First-principles data

Task: estimate the r2SCAN meta-GGA result for Ba3Ti2SnO9 (Cmmm).
Answer: volume per atom 13.2 Å3/atom

Task: estimate the r2SCAN meta-GGA result for AlGaP₂ (P3m1) (at 4 GPa).
Answer: a-axis length 3.798 Å, cell parameter along the c axis 12.52 Å, ρ_calc 3.370 g/cc, mean nearest-neighbor separation 2.330 Å, smallest first-neighbour distance of aluminum 2.330 Å and largest Al–ligand distance in the first coordination shell 2.343 Å

Q: What does DFT (PBEsol) give for AsClLi₆O₅ (F-43m) (+0.75% (001) biaxial strain)?
A: The volume per atom is 11.4 Å3/atom.

Q: What does DFT (PBE) give for CN₂Nb₂Ta (Imm2) (-1% (010) biaxial strain)?
A: The average DOS within approximately ±0.2 eV of the Fermi level is 0.352 states/eV per atom, the E(ε) − E(0) is 4.364 meV atom⁻¹ and the average in-plane stress (tensile positive) is -6.308 GPa.